Simulation summary

We ran HSE06+SOC on conduction-band electrons in Ca5Ga2As6 (Pbam, orthorhombic) and found that its 900 K Seebeck coefficient when doped to 1e+18 carriers per cubic centimeter is -215 μV/K, its 900 K Seebeck coefficient when doped to 1e+19 carriers per cubic centimeter is -364 μV/K, its 900 K Seebeck coefficient when doped to 1e+20 carriers per cubic centimeter is -192 μV/K and its 900 K Seebeck coefficient when doped to 1e+21 carriers per cubic centimeter is -40 μV/K.

When conduction-band electrons in GeNb3S6 (P63/mcm, hexagonal) is calculated with HSE06+SOC, the 900 K Seebeck coefficient when doped to 1e+18 carriers per cubic centimeter is 31 μV/K, the 900 K Seebeck coefficient when doped to 1e+19 carriers per cubic centimeter is 31 μV/K, the 900 K Seebeck coefficient when doped to 1e+20 carriers per cubic centimeter is 32 μV/K and the 900 K Seebeck coefficient when doped to 1e+21 carriers per cubic centimeter is 39 μV/K.

When holes in TlBr2 (Pnna, orthorhombic) is calculated with HSE06+SOC, the 900 K Seebeck coefficient when doped to 1e+18 carriers per cubic centimeter is 738 μV/K, the 900 K Seebeck coefficient when doped to 1e+19 carriers per cubic centimeter is 540 μV/K, the 900 K Seebeck coefficient when doped to 1e+20 carriers per cubic centimeter is 341 μV/K and the 900 K Seebeck coefficient when doped to 1e+21 carriers per cubic centimeter is 142 μV/K.

We ran r2SCAN+SOC on conduction-band electrons in AgIn(SeO4)2 (C2/m, monoclinic) and found that its 900 K Seebeck coefficient when doped to 1e+18 carriers per cubic centimeter is -524 μV/K, its 900 K Seebeck coefficient when doped to 1e+19 carriers per cubic centimeter is -328 μV/K and its 900 K Seebeck coefficient when doped to 1e+20 carriers per cubic centimeter is -148 μV/K.

We ran HSE06+SOC on holes in CuIn4SbS8 (R3m, rhombohedral) and found that its 900 K Seebeck coefficient when doped to 1e+18 carriers per cubic centimeter is -119 μV/K, its 900 K Seebeck coefficient when doped to 1e+19 carriers per cubic centimeter is -25 μV/K, its 900 K Seebeck coefficient when doped to 1e+20 carriers per cubic centimeter is 294 μV/K and its 900 K Seebeck coefficient when doped to 1e+21 carriers per cubic centimeter is 126 μV/K.

We ran r2SCAN+SOC on holes in Li6O(PO4)Br (F-43m, cubic) (remark: The holes are so heavy that they may hop rather than move in bands, which the calculation assumes) and found that its 900 K Seebeck coefficient when doped to 1e+18 carriers per cubic centimeter is 943 μV/K, its 900 K Seebeck coefficient when doped to 1e+19 carriers per cubic centimeter is 744 μV/K, its 900 K Seebeck coefficient when doped to 1e+20 carriers per cubic centimeter is 546 μV/K and its 900 K Seebeck coefficient when doped to 1e+21 carriers per cubic centimeter is 348 μV/K.

We ran HSE06+SOC on holes in α-K2ZnBr4 and found that its 900 K Seebeck coefficient when doped to 1e+18 carriers per cubic centimeter is 729 μV/K, its 900 K Seebeck coefficient when doped to 1e+19 carriers per cubic centimeter is 531 μV/K, its 900 K Seebeck coefficient when doped to 1e+20 carriers per cubic centimeter is 334 μV/K and its 900 K Seebeck coefficient when doped to 1e+21 carriers per cubic centimeter is 143 μV/K.

When electrons in AgCSO3F3 (R-3) is calculated with r2SCAN+SOC, the 900 K Seebeck coefficient when doped to 1e+18 carriers per cubic centimeter is -644 μV/K, the 900 K Seebeck coefficient when doped to 1e+19 carriers per cubic centimeter is -445 μV/K, the 900 K Seebeck coefficient when doped to 1e+20 carriers per cubic centimeter is -248 μV/K and the 900 K Seebeck coefficient when doped to 1e+21 carriers per cubic centimeter is -69 μV/K.

When conduction-band electrons in MgSnTe2 (R-3m, rhombohedral) is calculated with r2SCAN+SOC (remark: The undoped crystal's own electrons and holes change the coefficient by 10 μV/K or more up to 10²⁰ per cm³ at 300 K, up to 10²⁰ at 600 K and up to 10²⁰ at 900 K, and the second set's often at heavier doping and lower temperature too. Those values hang on the overlap, and on giving electrons and holes the same relaxation time. r2SCAN can close a real gap. HSE06 gives these bands no gap), the 900 K Seebeck coefficient when doped to 1e+18 carriers per cubic centimeter is -105 μV/K, the 900 K Seebeck coefficient when doped to 1e+19 carriers per cubic centimeter is -114 μV/K, the 900 K Seebeck coefficient when doped to 1e+20 carriers per cubic centimeter is -158 μV/K and the 900 K Seebeck coefficient when doped to 1e+21 carriers per cubic centimeter is -92 μV/K.

We ran HSE06+SOC on holes in ZnIn2SnAs4 (I-42m, tetragonal) and found that its 900 K Seebeck coefficient when doped to 1e+18 carriers per cubic centimeter is 106 μV/K, its 900 K Seebeck coefficient when doped to 1e+19 carriers per cubic centimeter is 408 μV/K, its 900 K Seebeck coefficient when doped to 1e+20 carriers per cubic centimeter is 237 μV/K and its 900 K Seebeck coefficient when doped to 1e+21 carriers per cubic centimeter is 102 μV/K.

We ran r2SCAN+SOC on conduction-band electrons in CuCdAlS3 (Cm, monoclinic) and found that its 900 K Seebeck coefficient when doped to 1e+18 carriers per cubic centimeter is -441 μV/K, its 900 K Seebeck coefficient when doped to 1e+19 carriers per cubic centimeter is -252 μV/K and its 900 K Seebeck coefficient when doped to 1e+20 carriers per cubic centimeter is -98 μV/K.

We ran HSE06+SOC on conduction-band electrons in Cd3O2S (Cc, monoclinic) and found that its 900 K Seebeck coefficient when doped to 1e+18 carriers per cubic centimeter is -403 μV/K, its 900 K Seebeck coefficient when doped to 1e+19 carriers per cubic centimeter is -215 μV/K and its 900 K Seebeck coefficient when doped to 1e+20 carriers per cubic centimeter is -78 μV/K.

We ran r2SCAN+SOC on holes in Ba2YAuO6 (Fm-3m, cubic) and found that its 900 K Seebeck coefficient when doped to 1e+18 carriers per cubic centimeter is 848 μV/K, its 900 K Seebeck coefficient when doped to 1e+19 carriers per cubic centimeter is 650 μV/K, its 900 K Seebeck coefficient when doped to 1e+20 carriers per cubic centimeter is 452 μV/K and its 900 K Seebeck coefficient when doped to 1e+21 carriers per cubic centimeter is 256 μV/K.

We ran HSE06+SOC on electrons in C16H16N2O10Zn (P1) and found that its 900 K Seebeck coefficient when doped to 1e+18 carriers per cubic centimeter is -713 μV/K, its 900 K Seebeck coefficient when doped to 1e+19 carriers per cubic centimeter is -514 μV/K, its 900 K Seebeck coefficient when doped to 1e+20 carriers per cubic centimeter is -316 μV/K and its 900 K Seebeck coefficient when doped to 1e+21 carriers per cubic centimeter is -111 μV/K.

We ran r2SCAN+SOC on holes in AgTaF6 (P42/mcm, tetragonal) (remark: The holes are so heavy that they may hop rather than move in bands, which the calculation assumes) and found that its 900 K Seebeck coefficient when doped to 1e+18 carriers per cubic centimeter is 852 μV/K, its 900 K Seebeck coefficient when doped to 1e+19 carriers per cubic centimeter is 653 μV/K, its 900 K Seebeck coefficient when doped to 1e+20 carriers per cubic centimeter is 455 μV/K and its 900 K Seebeck coefficient when doped to 1e+21 carriers per cubic centimeter is 255 μV/K.

We ran HSE06+SOC on holes in fluorite CdF2 (Fm-3m) and found that its 900 K Seebeck coefficient when doped to 1e+18 carriers per cubic centimeter is 908 μV/K, its 900 K Seebeck coefficient when doped to 1e+19 carriers per cubic centimeter is 710 μV/K, its 900 K Seebeck coefficient when doped to 1e+20 carriers per cubic centimeter is 512 μV/K and its 900 K Seebeck coefficient when doped to 1e+21 carriers per cubic centimeter is 314 μV/K.

When electrons in TlAgI2 (I4/mcm) is calculated with r2SCAN+SOC, the 900 K Seebeck coefficient when doped to 1e+18 carriers per cubic centimeter is -562 μV/K, the 900 K Seebeck coefficient when doped to 1e+19 carriers per cubic centimeter is -366 μV/K and the 900 K Seebeck coefficient when doped to 1e+20 carriers per cubic centimeter is -180 μV/K.

We ran HSE06+SOC on conduction-band electrons in LaWBO6 (P21, monoclinic) and found that its 900 K Seebeck coefficient when doped to 1e+18 carriers per cubic centimeter is -785 μV/K, its 900 K Seebeck coefficient when doped to 1e+19 carriers per cubic centimeter is -587 μV/K, its 900 K Seebeck coefficient when doped to 1e+20 carriers per cubic centimeter is -389 μV/K and its 900 K Seebeck coefficient when doped to 1e+21 carriers per cubic centimeter is -193 μV/K.

We ran HSE06+SOC on holes in ScSeS (P-1, triclinic) and found that its 900 K Seebeck coefficient when doped to 1e+18 carriers per cubic centimeter is 681 μV/K, its 900 K Seebeck coefficient when doped to 1e+19 carriers per cubic centimeter is 483 μV/K, its 900 K Seebeck coefficient when doped to 1e+20 carriers per cubic centimeter is 288 μV/K and its 900 K Seebeck coefficient when doped to 1e+21 carriers per cubic centimeter is 115 μV/K.

When conduction-band electrons in α-Y2Si2O7 (P-1, triclinic) is calculated with HSE06+SOC, the 900 K Seebeck coefficient when doped to 1e+18 carriers per cubic centimeter is -575 μV/K, the 900 K Seebeck coefficient when doped to 1e+19 carriers per cubic centimeter is -378 μV/K, the 900 K Seebeck coefficient when doped to 1e+20 carriers per cubic centimeter is -190 μV/K and the 900 K Seebeck coefficient when doped to 1e+21 carriers per cubic centimeter is -52 μV/K.

When holes in Rb2GeSi3O9 (P63/m, hexagonal) is calculated with HSE06+SOC, the 900 K Seebeck coefficient when doped to 1e+18 carriers per cubic centimeter is 800 μV/K, the 900 K Seebeck coefficient when doped to 1e+19 carriers per cubic centimeter is 602 μV/K, the 900 K Seebeck coefficient when doped to 1e+20 carriers per cubic centimeter is 404 μV/K and the 900 K Seebeck coefficient when doped to 1e+21 carriers per cubic centimeter is 206 μV/K.

When holes in filled skutterudite CeFe4P12 (Im-3, cubic) is calculated with r2SCAN+SOC (remark: The undoped crystal's own electrons and holes change the coefficient by 10 μV/K or more up to 10¹⁹ per cm³ at 600 K and up to 10²⁰ at 900 K, and the second set's often at heavier doping and lower temperature too. Those values hang on the gap, and on giving electrons and holes the same relaxation time. r2SCAN usually makes a gap too narrow), the 900 K Seebeck coefficient when doped to 1e+18 carriers per cubic centimeter is 309 μV/K, the 900 K Seebeck coefficient when doped to 1e+19 carriers per cubic centimeter is 304 μV/K, the 900 K Seebeck coefficient when doped to 1e+20 carriers per cubic centimeter is 255 μV/K and the 900 K Seebeck coefficient when doped to 1e+21 carriers per cubic centimeter is 107 μV/K.

We ran HSE06+SOC on electrons in KAuS (Cmcm) and found that its 900 K Seebeck coefficient when doped to 1e+18 carriers per cubic centimeter is -578 μV/K, its 900 K Seebeck coefficient when doped to 1e+19 carriers per cubic centimeter is -380 μV/K, its 900 K Seebeck coefficient when doped to 1e+20 carriers per cubic centimeter is -193 μV/K and its 900 K Seebeck coefficient when doped to 1e+21 carriers per cubic centimeter is -90 μV/K.

We ran HSE06+SOC on conduction-band electrons in BaGaGeH (P3m1, trigonal) and found that its 900 K Seebeck coefficient when doped to 1e+18 carriers per cubic centimeter is -568 μV/K, its 900 K Seebeck coefficient when doped to 1e+19 carriers per cubic centimeter is -425 μV/K, its 900 K Seebeck coefficient when doped to 1e+20 carriers per cubic centimeter is -240 μV/K and its 900 K Seebeck coefficient when doped to 1e+21 carriers per cubic centimeter is -86 μV/K.

When holes in Ba2PN3 (P-1) is calculated with r2SCAN+SOC, the 900 K Seebeck coefficient when doped to 1e+18 carriers per cubic centimeter is 788 μV/K, the 900 K Seebeck coefficient when doped to 1e+19 carriers per cubic centimeter is 590 μV/K, the 900 K Seebeck coefficient when doped to 1e+20 carriers per cubic centimeter is 391 μV/K and the 900 K Seebeck coefficient when doped to 1e+21 carriers per cubic centimeter is 192 μV/K.

When electrons in KTbGeS4 (P21) is calculated with HSE06, the 900 K Seebeck coefficient when doped to 1e+18 carriers per cubic centimeter is -706 μV/K, the 900 K Seebeck coefficient when doped to 1e+19 carriers per cubic centimeter is -508 μV/K, the 900 K Seebeck coefficient when doped to 1e+20 carriers per cubic centimeter is -311 μV/K and the 900 K Seebeck coefficient when doped to 1e+21 carriers per cubic centimeter is -121 μV/K.

We ran HSE06+SOC on electrons in LaTiAsO2 (Cmcm) and found that its 900 K Seebeck coefficient when doped to 1e+18 carriers per cubic centimeter is -9 μV/K, its 900 K Seebeck coefficient when doped to 1e+19 carriers per cubic centimeter is -37 μV/K, its 900 K Seebeck coefficient when doped to 1e+20 carriers per cubic centimeter is -141 μV/K and its 900 K Seebeck coefficient when doped to 1e+21 carriers per cubic centimeter is -59 μV/K.

We ran r2SCAN+SOC on holes in Ba3Ge2N2 (P21/m) (remark: The undoped crystal's own electrons and holes change the coefficient by 10 μV/K or more up to 10²¹ per cm³ at 300 K, up to 10²¹ at 600 K and up to 10²¹ at 900 K, and the second set's often at heavier doping and lower temperature too. Those values, of which some even have their sign reversed, hang on the overlap, and on giving electrons and holes the same relaxation time. r2SCAN can close a real gap. HSE06 gives these bands no gap) and found that its 900 K Seebeck coefficient when doped to 1e+18 carriers per cubic centimeter is -22 μV/K, its 900 K Seebeck coefficient when doped to 1e+19 carriers per cubic centimeter is -22 μV/K, its 900 K Seebeck coefficient when doped to 1e+20 carriers per cubic centimeter is -23 μV/K and its 900 K Seebeck coefficient when doped to 1e+21 carriers per cubic centimeter is -35 μV/K.

We ran r2SCAN+SOC on holes in β-SrCN2 (R-3m) and found that its 900 K Seebeck coefficient when doped to 1e+18 carriers per cubic centimeter is 778 μV/K, its 900 K Seebeck coefficient when doped to 1e+19 carriers per cubic centimeter is 580 μV/K, its 900 K Seebeck coefficient when doped to 1e+20 carriers per cubic centimeter is 383 μV/K and its 900 K Seebeck coefficient when doped to 1e+21 carriers per cubic centimeter is 201 μV/K.

We ran r2SCAN+SOC on holes in SrHf(BO3)2 (R-3, rhombohedral) and found that its 900 K Seebeck coefficient when doped to 1e+18 carriers per cubic centimeter is 821 μV/K, its 900 K Seebeck coefficient when doped to 1e+19 carriers per cubic centimeter is 623 μV/K, its 900 K Seebeck coefficient when doped to 1e+20 carriers per cubic centimeter is 425 μV/K and its 900 K Seebeck coefficient when doped to 1e+21 carriers per cubic centimeter is 228 μV/K.

When conduction-band electrons in ordered BaTe0.5Se0.5 (Pmmn, orthorhombic) is calculated with r2SCAN+SOC, the 900 K Seebeck coefficient when doped to 1e+18 carriers per cubic centimeter is -637 μV/K, the 900 K Seebeck coefficient when doped to 1e+19 carriers per cubic centimeter is -439 μV/K, the 900 K Seebeck coefficient when doped to 1e+20 carriers per cubic centimeter is -246 μV/K and the 900 K Seebeck coefficient when doped to 1e+21 carriers per cubic centimeter is -87 μV/K.

When conduction-band electrons in Al(IO3)3 (P63, hexagonal) is calculated with HSE06+SOC, the 900 K Seebeck coefficient when doped to 1e+18 carriers per cubic centimeter is -709 μV/K, the 900 K Seebeck coefficient when doped to 1e+19 carriers per cubic centimeter is -511 μV/K, the 900 K Seebeck coefficient when doped to 1e+20 carriers per cubic centimeter is -316 μV/K and the 900 K Seebeck coefficient when doped to 1e+21 carriers per cubic centimeter is -142 μV/K.